Computed values

tetragonal intermetallic MgHf2Ga9 [P4/mmm], Ta-for-Hf substitution, 1/8 substitution by DFT (r2SCAN) -> lattice constant a 4.037 Å, c 12.52 Å, mean dopant-site bond length (CN = 12) 2.857 Å, relative change in mean atomic volume -0.366 %
fluorite-type PtAl2 [Fm-3m], Pd-for-Al substitution, 1/16 substitution by hybrid DFT (HSE06) -> average DOS within approximately ±0.4 eV of the Fermi level 0.342 states/eV per atom
orthorhombic niobium molybdenum silicide (Nb2Mo3Si10) [Fmmm], (010) surface, 8.0 Å thin film by TM -> electron work function 4.36 eV
trigonal GaAlNP [P3m1], (11-20) surface, 5.2 Å thin film by HSE06+D3(BJ) -> calculated lowest direct bandgap 2.228 eV
tetragonal intermetallic PtNiRu2 [P4mm] by DFT (r2SCAN) -> V/N 13.2 Å^3/atom
rhombohedral potassium strontium tin bromide (K2SrSnBr6) [R3], Te-for-Br substitution (site 2 of 2), with 16.7% tellurium by hybrid DFT (HSE06) -> calculated electronic gap between occupied and empty levels 0.000 eV
tetragonal strontium yttrium antimonide (SrYSb) [I4/mmm], (100) surface, 9.5 Å thin film by DFT (PBEsol) -> average DOS within approximately ±0.2 eV of the Fermi level 1.099 states/eV per atom
orthorhombic magnesium vanadium oxide (MgVO3) [Cmcm], S-for-O substitution (2-fold site), 1/24 substitution by DFT-LDA (remark: doubtful: it includes the strain energy of another functional's geometry) -> substitution energy 3.53 eV
monoclinic Cd2Zn4S2Te3Se [Cm] by Stillinger-Weber (force field) -> polycrystalline shear modulus in the Voigt-Reuss-Hill approximation 30.85 GPa, VRH-averaged elastic modulus E 80.14 GPa, max. Γ phonon freq. (computed cell) 414.2 cm⁻¹, formation energy referenced to the P3m1 phases of CdZn2STe2 and CdZn2SSe2 5.810 meV per atom, VRH Poisson's ratio 0.299, longitudinal wave speed cL in a polycrystal 4.490 km/s
tetragonal intermetallic ZrTiPd [P4/mmm] by r²SCAN+D3(BJ)-ATM -> average DOS within approximately ±0.2 eV of the Fermi level 0.693 states/eV per atom
orthorhombic MgZn3Si2O8 [Imm2], neutral Si on the Zn site (4-fold site), 28-atom supercell by GW (G0W0@r²SCAN) (remark: doubtful) -> calculated width of the largest electronic gap close to EF 2.403 eV
triclinic Cu2CdGeSe2Te2 [P1] by DFT (PBEsol) -> V/N 25.2 Å^3/atom
Ti3TaCo4Si4 [Pmm2] by DFT (r2SCAN) -> average DOS within approximately ±0.4 eV of the Fermi level 0.766 states/eV per atom
monoclinic lithium gold phosphide (LiAuP2) [C2/m], (010) surface, 8.0 Å thin film by DFT (r2SCAN) -> mean NN distance 2.271 Å, film thickness t from the outermost nuclear positions 7.386 Å, shortest nearest-neighbor distance 2.134 Å
cubic plutonium boride (PuB12) [Fm-3m], (001) surface, 3.7 Å thin film by DFT (r2SCAN) -> electron work function 5.92 eV
ScZr2Bi [Cmcm], (001) surface, 8.5 Å film by r²SCAN+SOC -> electron work function 3.65 eV